Computed values

At the PBEsol level, the planar-constrained layered hexagonal phase of AlN with 2.08% of the cations replaced by Zn and 2.08% of the anions by O (stress-free, one quasi-random Al47ZnN47O cell) (remark: not checked against measurements) shows an energy relative to the wurtzite-type (B4) structure of 187.4 meV per formula unit.